Simulation summary

ordered Ta0.5Nb0.5W3 [P4/mmm] by LAK → volume 16.7 Å³/atom
AuSbF6 [R-3] by HSE06 → effective mass of electrons 0.60 m₀
ordered BaAl1.5In0.5Se2Te2 [Pm] by PET-MAD-S 1.6 (machine-learned potential) → G_H 13.21 GPa, VRH Young's modulus 33.69 GPa, highest phonon frequency at q = 0 for the cell used in the calculation 395.4 cm⁻¹, energy relative to the composition-weighted average of BaAl2Se2Te2 and BaIn2Se2Te2 in their Cccm forms 5.710 meV per atom, Poisson's ratio (Hill) 0.275, longitudinal sound speed in the polycrystalline material 3.048 km s⁻¹
Ca2In4S5O3 [Cm] by PBEsol (remark: doubtful) → mean high-frequency relative permittivity 6.043, long-wavelength refractive index n_∞ averaged over polarisation directions 2.458
SeTe5Ti3 [R3] by rVV10 → density of states N(E) averaged over approximately E_F ± 0.2 eV 0.528 states/eV per atom
ZrTiNb2N4 [Pmmm] by SevenNet-l3i5 (machine-learned potential) → E_form -1.32 eV atom⁻¹
ordered Cs0.5Rb2.5AuBr2 [C2/m] by r2SCAN+D4 → volume 42.3 Å³/atom
MgCuAgHfTe4 [I-4] by r2SCAN+D3(BJ) (remark: doubtful) → directionally averaged hole effective mass (harmonic mean) 1.658 m₀
LaPRu [P6_3/mmc] by WC → E_form -0.96 eV atom⁻¹
CdPd2Ti [P4/mmm] by PBEsol → density of states N(E) averaged over approximately E_F ± 0.2 eV 0.863 states/eV per atom, average band velocity magnitude at E_F 3.114 10⁵ m/s, unscreened plasma energy averaged over polarisation directions 4.657 eV, ab-plane unscreened plasma frequency 4.693 eV, intraband plasma frequency ω_p (E ∥ c) 4.586 eV, direction-averaged resistivity scaling figure of merit (ρ_0λ) 9.914 10⁻¹⁶ Ω m²
CuMg3Si2Y3 [P-62m] by PBEsol → min. optical phonon freq. at Γ (imag. as negative) 116.5 cm⁻¹
As2Bi6La3Sb [C2/m] by LDA → density of states N(E) averaged over approximately E_F ± 0.4 eV 0.555 states/eV per atom